Q: What does GGA-PBEsol give for tellurium on the phosphorus site in P3V5 in P6_3/mcm (1 in every 12 substituted)?
A: The density of states N(E) averaged over approximately EF ± 0.4 eV is 0.908 states/eV per atom.

Task: estimate the HSEsol result for neutral rhodium on the platinum site in BPt2Rh4Sc2 in I4/mmm (supercell of 36 atoms).
Answer: density of states N(E) averaged over approximately EF ± 0.4 eV 0.521 states/eV per atom

Q: What does HSE06 hybrid DFT give for a neutral missing selenium atom (site 1 of 4) in a sheet of Se8TaZr3 (supercell of 36 atoms)?
A: The density of states N(E) averaged over approximately EF ± 0.4 eV is 0.238 states/eV per atom.

Q: What does SOGGA11 give for germanium on the boron site (site 1 of 4) in Al3AsB4N6 in R3m (6.25% Ge substitution)?
A: The density of states N(E) averaged over approximately EF ± 0.4 eV is 0.068 states/eV per atom.

Task: estimate the HSE06 hybrid DFT result for tin on the iron site in L12 Fe3Pt (1 in every 24 substituted) (remark: doubtful: the cells may differ in a second way, such as a distortion that only some of them made, so their differences needn't come from the stated change).
Answer: density of states N(E) averaged over approximately EF ± 0.4 eV 0.372 states/eV per atom, degree of spin polarisation around EF -42.78 %, total magnetization of the cell 74.29 μ_B and largest single-site spin moment (m_max) 3.469 μ_B

Q: What does HSE06 hybrid DFT give for gallium on the aluminum site in AlNiSc in P31m (1 in every 9 substituted)?
A: The density of states N(E) averaged over approximately EF ± 0.4 eV is 0.518 states/eV per atom.

Q: What does DFT-LDA give for Mo substituting for W in WZn6 in Fm-3m (1 in 4)?
A: The density of states N(E) averaged over approximately EF ± 0.4 eV is 0.597 states/eV per atom.

Task: estimate the HLE17 result for a neutral missing magnesium atom (next to 4 Al and 8 Mg) in ordered Mg3In0.5Al0.5 in P4/mmm (supercell of 32 atoms).
Answer: density of states N(E) averaged over approximately EF ± 0.4 eV 0.429 states/eV per atom